First-principles data

Hf1 O6 Sc1 Ta1 (P4₂nm) (uniaxially strained by +1.5% along [100]) was studied in GGA-PBEsol, where its elastic strain energy equals 1.120 meV atom⁻¹ and its axial stress under uniaxial loading (tensile positive) equals 2.026 GPa.

Cs1 F4 O2 Os1 Rb1 (Cm) (under biaxial strain of +3% in the (001) plane) was studied in r²SCAN, where its elastic strain energy equals 4.991 meV atom⁻¹ and its mean biaxial stress (tension positive) equals 1.461 GPa.

As4 Be2 Si1 Sn1 (I4̄) (under biaxial strain of -1.6% in the (110) plane) was studied in r2SCAN+rVV10, where its elastic strain energy equals 5.863 meV atom⁻¹ and its mean biaxial stress (tension positive) equals -2.934 GPa.

Al4 Ge1 O8 (C2/m) (uniaxially strained by -1% along [100]) was studied in rigid-ion Morse (force field), where its elastic strain energy equals 0.405 meV atom⁻¹ and its axial stress under uniaxial loading (tensile positive) equals -1.363 GPa.

LiLa2NbO6 (P21/c) (+1% biaxial strain in the (001) plane) was studied in GGA-PBEsol, where its elastic strain energy equals 1.240 meV atom⁻¹ and its mean biaxial stress (tension positive) equals 1.547 GPa.

Ag1 N1 O3 (R3̄c) (+3% [0001]/[112̄0] shear strain) was studied in mBEEF, where its elastic strain energy equals 0.021 meV atom⁻¹ and its τ_shear equals 0.249 GPa.

Within WC, ordered Si₀.₄₃₇₅Ge₀.₅₆₂₅ (P3m1) (uniaxially strained by +1.6% along [0001]) is found to have an elastic strain energy of 2.947 meV atom⁻¹ and an axial stress under uniaxial loading (tensile positive) of 2.754 GPa.

Ba2 Ga4 In1 Mg1 Zn2 (C222) (under biaxial strain of -1.5% in the (001) plane) was studied in CHGNet 0.3.0 (machine-learned potential), where its elastic strain energy equals 1.058 meV atom⁻¹ and its mean biaxial stress (tension positive) equals -0.433 GPa.